Simulation summary

Y2Pt6Al(001) surface (#12), 12.0 Å thin film by HSE06 -> theoretical energy gap 0.00 eV
Sc4RhAu2Ag (R-3m), (11-20) surface, 11.8 Å film by HSE06 -> theoretical energy gap 0.00 eV
LaAu(001) surface (#62), 8.9 Å thin film by HSE06 -> theoretical energy gap 0.00 eV
ordered In0.5Ga0.5P0.5As0.5(010) surface (#25), 18.3 Å thin film by HISS -> theoretical energy gap 1.47 eV
Ba2CaUO6(010) surface (#14), 9.1 Å thin film by HSEsol -> theoretical energy gap 3.43 eV
RbScS2, thin film exposing the (11-20) face, thickness ≈ 10 Å, Cs substituted for the outermost Rb by HSE06 -> theoretical energy gap 2.75 eV
Cs2LiSb(010) surface (#63), 13.1 Å thin film by SG4 (remark: doubtful: the gap is so narrow that the bands may be crossed or inverted) -> theoretical energy gap 0.12 eV
NaGaO2, thin film exposing the (010) face, ca. 7 Å thick by PBEsol -> theoretical energy gap 2.45 eV
Sn2PtS6 (#12), 2D slab, thickness of 2 layers by HSE12 -> theoretical energy gap 2.74 eV
Hf5Fe4Cu (#123) by HSE06 -> theoretical energy gap 0.00 eV
K2BeGeCl6 (R3) by HSE06 (remark: doubtful: it relaxed to a cell whose proportions differ from the given one's by over 8%) -> theoretical energy gap 5.38 eV
CuBiO3 (Pnma), (100) surface, 9.9 Å film by HSE06 -> theoretical energy gap 0.00 eV
HfVSe4 (#11) by HSE06+D3(BJ) -> theoretical energy gap 0.00 eV
CrIr5 (#189) by r2SCAN -> theoretical energy gap 0.00 eV
Sc2PTe2 (#166), 2D slab, 1L by HSE06+D3(BJ) -> theoretical energy gap 0.00 eV
YScO2 (R-3m) by r2SCAN -> theoretical energy gap 0.00 eV
CoBiS2 (#12) by HISS -> theoretical energy gap 0.00 eV
KNa2P(110) surface (#225), 5.1 Å thin film by r2SCAN -> theoretical energy gap 0.39 eV
Zr4NiGe(100) surface (#97), 6.5 Å thin film by HSEsol -> theoretical energy gap 0.00 eV
PtNiCu6(010) surface (#12), 3.6 Å thin film by HSE06 -> theoretical energy gap 0.00 eV
CoNiGe, thin film exposing the (10-10) face, approximately 11 Å thick, indexed in the ordered unit cell, with Ir on the outermost Co sites by r2SCAN -> theoretical energy gap 0.00 eV
AuGaTe2 (#72), 2D slab, 1L by HSE06+D3(BJ) -> theoretical energy gap 1.93 eV
Pd3Sb2 (#72) by PBEsol -> theoretical energy gap 0.00 eV
FeSb2F8 (#12) by HSE06 -> theoretical energy gap 3.89 eV